Calculated properties

compound  symmetry  functional  highest polar longitudinal frequency [cm-1]
Cu2MgSiS4  Pmn21  r2SCAN meta-GGA  547
InSiTe3  C2/m  r2SCAN and r2SCAN+rVV10  364
Hf2S6Ti  C2/m  r2SCAN and r2SCAN+rVV10  363
Ba3F10Zr  Cmcm  r2SCAN meta-GGA  548
AgMnO2  Cmcm  r2SCAN+U and HSE06  704
Al3LaO6  C2/c  r2SCAN meta-GGA  1017
Co2FeGeO6  R3  r2SCAN+U and HSE06  715
bowieite (rhodium(III) sulfide)  -  r2SCAN meta-GGA  417
CuFe2F8·2H2O  C2/c  r2SCAN+U and HSE06  3589
BeCu2GeS4  I-42m  r2SCAN meta-GGA  561
IrLaO6Pd  P-31c  r2SCAN and HSE06  684
Cd(C2H6OS)2(SCN)2  P-1  r2SCAN and r2SCAN+rVV10  3153
SrSnSiO5  C2/c  r2SCAN meta-GGA  981
RbVOF3  Pbam  r2SCAN+U and HSE06  1063
CsNbB2O6  Pmn21  r2SCAN meta-GGA  1523
Ba2InS5Y  Cmc21  r2SCAN and r2SCAN+rVV10  359
Ba4CoRe2O12  R-3m  r2SCAN+U and HSE06  843
NaNdO2  I41/amd  r2SCAN meta-GGA  570
nickel selenate  Cmcm  r2SCAN+U and HSE06  955
BiCaO5P  P-1  r2SCAN meta-GGA  1116
zinc disulfate  P-1  r2SCAN meta-GGA  1361
CuLaO3  Pbcm  r2SCAN meta-GGA  680
HfIn3Se8Y3  R-3m  r2SCAN and r2SCAN+rVV10  230
K2Mo2O5(C2O4)2·2H2O  P21/c  r2SCAN+U and r2SCAN+U+rVV10  3437